PtHf3C2 (No. 11) was studied in r²SCAN, where its net magnetic moment equals 0.00 μB/atom.

NO2 (R-3) was studied in rev-vdW-DF2, where its net magnetic moment equals 0.00 μB/atom.

Within r²SCAN, CuGe3 (No. 64) is found to have a net magnetic moment of 0.00 μB/atom.

CoKAs (No. 129) was studied in r²SCAN+rVV10, where its net magnetic moment equals 0.00 μB/atom.

VCr2MnTe6 (No. 148) was studied in r²SCAN, where its net magnetic moment equals 1.21 μB/atom.

Within HSE06, Ba2ZrMoO6 (P4/mmm) is found to have a net magnetic moment of 0.00 μB/atom.

Within r²SCAN, CaCd2Br6 (P-31m) is found to have a net magnetic moment of 0.00 μB/atom.

stannite Cu2CdSnS4 (I-42m) was studied in r²SCANh, where its net magnetic moment equals 0.00 μB/atom.

Within r²SCAN+U+rVV10, SnTiFeO6 (No. 113) (remark: the magnetic order is undecided) is found to have a net magnetic moment of 0.00 μB/atom.

Within r²SCAN, Cr3TiEuAs5 (No. 194) is found to have a net magnetic moment of 0.00 μB/atom.

Within r²SCAN+rVV10, PtZr2Sb4 (No. 6) is found to have a net magnetic moment of 0.00 μB/atom.

Within r²SCAN, ordered Co2Ge0.5Si0.5 (No. 55) is found to have a net magnetic moment of 0.71 μB/atom.

Within r²SCAN+rVV10, MnCuZnP2 (Pmc21) is found to have a net magnetic moment of 0.00 μB/atom.

Within PBE0, CaHfB2O6 (No. 146) is found to have a net magnetic moment of 0.00 μB/atom.

TiNi2BiO6 (No. 19) was studied in r²SCAN+U+rVV10 (remark: the magnetic order is undecided), where its net magnetic moment equals 0.20 μB/atom.

BaMgCo4P4 (P4/mmm) was studied in r²SCAN+rVV10 (remark: the magnetic order is undecided), where its net magnetic moment equals 0.00 μB/atom.

Within r²SCAN+rVV10, Sn2SiTe6 (No. 193) is found to have a net magnetic moment of 0.00 μB/atom.

Within r²SCAN, SrAu3Al4 (P4/mmm) is found to have a net magnetic moment of 0.00 μB/atom.

BeLi2Cl4 (No. 70) was studied in r²SCAN, where its net magnetic moment equals 0.00 μB/atom.

Within PBEsol, AuCu4Pd5Ni2 (No. 123) is found to have a net magnetic moment of 0.00 μB/atom.

Ga3PtV4 (No. 115) was studied in PBEsol, where its net magnetic moment equals 0.00 μB/atom.

Within PBEsol, PtW2Ti2C3 (No. 194) is found to have a net magnetic moment of 0.00 μB/atom.

Within r²SCAN, Ba3Sn3N4 (C2/m) is found to have a net magnetic moment of 0.00 μB/atom.

Ti2Ge (No. 194) was studied in r²SCAN, where its net magnetic moment equals 0.00 μB/atom.

SnLa2BaTe2 (No. 63) was studied in r²SCAN, where its net magnetic moment equals 0.00 μB/atom.

NbCoSr3N4 (No. 2) was studied in r²SCAN, where its net magnetic moment equals 0.00 μB/atom.

Within r²SCAN, UGd2O6 (No. 71) is found to have a net magnetic moment of 0.00 μB/atom.

Within r²SCAN, Li2(OH)Cl (lithium hydroxide chloride) (No. 62) is found to have a net magnetic moment of 0.00 μB/atom.

Co4KO8 (No. 87) was studied in r²SCAN (remark: the magnetic order is undecided), where its net magnetic moment equals 0.00 μB/atom.

NiTi5N (No. 227) was studied in r²SCAN (remark: the magnetic order is undecided), where its net magnetic moment equals 0.00 μB/atom.

Within r²SCAN, Na2TcPb (P-6m2) is found to have a net magnetic moment of 0.00 μB/atom.

Within r²SCAN+rVV10, Mg3Sb2As4 (No. 8) is found to have a net magnetic moment of 0.00 μB/atom.